DFT results

rhombohedral AlCdSbTe in R3m, lithium atom occupying a cadmium lattice site, in the growth that favours it most by r2SCAN+rVV10 with HSE06 band edges → formation energy with Fermi level in mid gap 0.27 eV
rhombohedral NbLiF6 (2-1-16) in R-3, a half-occupied layer of F termination above F, 2 F, LiNb, a half-occupied layer of F and F, from the bulk band edges by hybrid DFT (HSE06) → electron affinity 4.44 eV
diamond (C), oxygen–vacancy pair by hybrid DFT (HSE06) → binding energy (positive if they attract) (Fermi level at the valence band's top) 3.89 eV, binding energy (positive if they attract) (Fermi level at mid-gap) 4.86 eV, binding energy (positive if they attract) (Fermi level at the conduction band's bottom) 3.16 eV, binding energy (positive if they attract) (between neutral defects) 5.27 eV
monoclinic Ba2P2Se6 in P21/c, selenium vacancy, site 4e at 0.33 0.52 0.26 by r2SCAN+rVV10 with HSE06 band edges → unpaired electrons (charge +2) 0.00, unpaired electrons (charge +1) 1, unpaired electrons (charge 0) 0.00
monoclinic TiHf2S6 in C2/m, niobium atom occupying a titanium lattice site, in the growth that favours it most by r2SCAN+rVV10 with HSE06 band edges → formation energy with Fermi level at valence band top (charge +1) -0.45 eV, formation energy with Fermi level at valence band top (charge 0) 0.47 eV, formation energy with Fermi level at valence band top (charge -1) 1.79 eV
monoclinic CaB5O8(OH)·H2O in P21/c, chlorine atom occupying an oxygen lattice site, site 4e at 0.47 0.59 0.74, in the growth that favours it most by r2SCAN+rVV10 with HSE06 band edges → formation energy with Fermi level at valence band top (charge +1) -1.20 eV, formation energy with Fermi level at valence band top (charge -1) 7.89 eV
orthorhombic YVO8Se2 (110) in Aem2, O termination above O and O by DFT (r2SCAN) → outer atoms move out from slab middle (O) 0.20 Å
InGaZnO4 in P2/m, Hf on In's site next to interstitial F, an ordered alloy by hybrid DFT (HSE06) (remark: Hf_In–F_i can rearrange into a lower defect; F_i can rearrange into a lower defect) → binding energy (positive if they attract) (Hf_In(+1) + F_i(-1) → Hf_In–F_i(0)) 0.34 eV